We ran rev-vdW-DF2 on LiAuMoCl6 (R3, no. 146) and found that its formation energy from the elements is -1.00 eV/atom. When TmMn6Sn4Ge2 (P6/mmm, no. 191) is calculated with PBE, the lattice parameter a is 5.335 Å and the unit-cell edge length c is 8.693 Å. We ran LDA on IrRh2Al (P4/mmm, no. 123) (on the lattice of IrCo2Al) and found that its average DOS within approximately ±0.2 eV of the Fermi level is 0.982 states/eV per atom and its avg. Fermi velocity v_F is 3.715 10⁵ m/s. When Al2PAs (R3m) (+3% uniaxial strain along [0001]) is calculated with LDA, the volume is 21.5 A^3/atom. We ran mBJ on ordered Hf0.25Zr0.75O2 (Amm2, no. 38) (at 15 GPa) and found that its CBM effective mass is 1.04 m₀. When ordered Si0.5Ge2.5N4 (Pm, no. 6) (-1.5% uniaxial strain along [010], other dimensions held) is calculated with LDA (remark: doubtful), the hole eff. mass (directional harmonic avg.) is 3.759 m₀. We ran vdW-DF2 on a nanosheet of MnNi2Cl6 and found that its EA is 5.90 eV. We ran r²SCAN on Zr6CN5 (P2/m, no. 10) (+3.6% uniaxial strain along [100]) and found that its volume is 12.5 A^3/atom.